Computed values

1. NbTi2(001) surface (space group I4/mmm), 4.4 Å thick layer: LDA calculated band gap 0.0 eV; vs measured: bulk NbTi2 (phase not stated): band gap 0 eV (a metal, no gap)
2. Bi3S3Se (space group P21/m), Te substituting for Se, 1/4 substitution: TASK DOS within ~0.4 eV of EF 0.199 states/eV per atom
3. ordered Zr3In0.5Al0.5 (space group P4/mmm), Pb substituting for In, 1/4 substitution: GGA-PBEsol substitution energy E_sub 0.3 eV
4. GaInNa2S4 (space group I-4): r²SCAN calculated band gap 2.8 eV
5. Al2CNTa4(11-20) surface (space group P-3m1), 6.0 Å thick layer: HISS calculated band gap 0.0 eV
6. SnGe7Si4 (space group Pm): r²SCAN calculated largest energy gap near the Fermi level 0.225 eV, calculated energy gap between occupied and unoccupied states 0.225 eV
7. GaPSbSr2(010) surface (space group P21/m), 8.8 Å thick layer: HSE12 calculated minimum vertical band gap 1.409 eV
8. CLa4Se3 (space group P2/c): GGA-PBEsol formation energy per atom -1.5 eV/atom
9. Sc6AlN7 (space group C2/m): mBEEF (remark: doubtful) electron effective mass m* 0.30 m_0
10. Sc3Zr (space group C2/m), Ti substituting for Sc (site 1 of 3), 1/24 substitution: r²SCAN+SOC (remark: doubtful: it includes the strain energy of another functional's geometry) substitution energy E_sub 0.2 eV
11. AuCuRb2Te2, (100) slab, around 8 Å in thickness, indices relative to the ordered structure's axes, outermost Rb exchanged for Tl: GGA-PBEsol ionisation energy 4.6 eV
12. Ba2CN2I2 (space group C2/m), (010) surface, 9.5 Å film: HISS calculated band gap 4.5 eV
13. MnMoVW (space group F-43m), neutral Mo vacancy defect, 32-atom simulation cell: r²SCAN (remark: doubtful) average outward displacement of the defect's nearest neighbors -0.068 Å, max. displacement of host atoms 0.101 Å
14. Zr4WZn3 (space group P4/mmm): MACE-MPA-0 (machine-learned potential) formation energy per atom -0.2 eV/atom
15. α-Sn (space group Fd-3m): AM05 DOS within ~0.4 eV of EF 0.080 states/eV per atom
16. MgSc2In (space group Pmmm), (110) surface, 5.2 Å film: HSE DOS within ~0.2 eV of EF 0.824 states/eV per atom
17. AuBa3Ca (space group Pm-3m), neutral interstitial Ba, 35-atom host supercell, chemical potentials taken from the elemental phases: HSE (remark: doubtful: it includes the strain energy of another functional's geometry) ΔEf -0.1 eV
18. cubic O3Y2, Pd substituting for Y (site 1 of 2), 1/16 substitution: optPBE-vdW net magnetic moment of the simulation cell (spin only) 0.999 Bohr magnetons, maximum spin magnetic moment on a single atom 0.560 Bohr magnetons
19. Ge2Pd7Sn (space group I4/mmm): r²SCAN unit-cell parameter a 4.030 Å, cell length c 19.95 Å, density ρ 10.34 g/cm^3, mean nearest-neighbour distance 2.565 Å, minimum interatomic distance 2.484 Å
20. Sc5Si2Te2, (001) slab, around 11 Å in thickness, indices relative to the ordered structure's axes, outermost Sc exchanged for La: HISS work function Φ 2.3 eV
21. KCl2 (space group C2/m), (010) surface, 6.5 Å film: HSE12 E_vac − E_CBM 2.4 eV
22. Ca2Ge2NiRu (space group P-4m2): r²SCAN DOS within ~0.4 eV of EF 0.586 states/eV per atom
23. Te2Ti (space group P63mc), neutral Te vacancy defect (site 2 of 2), 24-atom simulation cell: r²SCAN+D3(BJ) DOS within ~0.4 eV of EF 0.603 states/eV per atom
24. IrSi3Th(100) surface (space group I4mm), 8.5 Å thick layer: HSE calculated band gap 0.0 eV; vs measured: bulk IrSi3Th (tI10, I4mm): band gap 0 eV (a metal, no gap)
25. Sn3Y5(100) surface (space group I4/mcm), 11.9 Å thick layer: HSE DOS within ~0.2 eV of EF 0.706 states/eV per atom
26. AgCuLaY (space group F-43m), Gd substituting for Y, 1/8 substitution: GGA-PBEsol DOS within ~0.4 eV of EF 1.038 states/eV per atom, electron spin polarization in an energy window around EF -8.27 %, net magnetic moment of the simulation cell (spin only) 7.192 Bohr magnetons, maximum spin magnetic moment on a single atom 7.053 Bohr magnetons
27. Hf2RuSi2 (space group P4/mbm): r²SCAN+SOC (remark: doubtful: it includes the strain energy of another functional's geometry) formation energy per atom -0.9 eV/atom
28. ordered NbAs0.25P0.75 (space group Pm), Pb substituting for As (site 2 of 2), 1/4 substitution: r²SCAN substitution energy E_sub 3.5 eV
29. CoPdCuSn (space group P3m1), (11-20) surface, 7.8 Å film: HSE calculated band gap 0.0 eV
30. ordered BiSe0.75S1.25 (space group Cm): PET-OMAD-S+D3(BJ) (machine-learned potential) Γ-point frequency of the computational cell's topmost phonon branch 384.8 cm⁻¹, formation energy referenced to the C2/m phases of BiSe2 and BiS2 11.88 meV per atom
31. CInSc3 (space group R-3m), Ge substituting for In, 1/7 substitution: GGA-PBEsol DOS within ~0.4 eV of EF 0.280 states/eV per atom
32. BaCa2Sn(001) surface (space group Cmcm), 9.0 Å thick layer: r²SCAN surface energy γ 0.6 J/m²